Simulation summary

Si(001)-(2×1) surface terminated with hydrogen except at the reaction site, band of the symmetric Si-H stretch of SiH3 bonded to Si (one mode per cell) at the reacting site after the step Si2H6(g) → Si2H5* + H* (at the two atoms of one dimer (bare Si and bare Ge)), lateral cell size 2.4 nm² by PBEsol (remark: not checked against measurements; the product may have lower forms) → IR intensity per cell with the field normal to the surface 1.2 km/mol
α-cristobalite SiO2(101) with 4.9 single silanols per nm², band of the O-H stretch of weakly hydrogen-bonded OH bonded to Si (2 modes per cell) at the reacting site after the step O-H* + Si(nPr)(OMe)3 → O-Si(nPr)(OMe)2* + MeOH, 1.6 nm² cell by r2SCAN+rVV10 (remark: not checked against measurements; the product may have lower forms) → IR intensity per cell with the field normal to the surface 8.8 km/mol